Al2AsSb [R3m] by rSCAN → calculated band gap 0.8 eV
MoSSe, 2D form by rSCAN (remark: doubtful) → vacuum work function 4.6 eV